| Crystal | Space group | Method | V 3d orbital occupancy per atom | Occupied V 3d band centre relative to the VBM [eV] | O 2p orbital occupancy per atom | Occupied O 2p band centre relative to the VBM [eV] | F 2p orbital occupancy per atom | Occupied F 2p band centre relative to the VBM [eV] |
|---|---|---|---|---|---|---|---|---|
| F11 O1 V4 | #1 | r2SCAN+U | 2.9 | -2.87 | 4.6 | -4.00 | 5.6 | -5.06 |